Computed values

At the revPBE+D3(BJ) level, Al5PSb3As [Cm, No. 8] (remark: doubtful: it includes the strain energy of another functional's geometry) shows an energy relative to the composition-weighted average of Al5PAs4 and Al5PSb4 in their Imm2 forms of 9.897 meV/atom.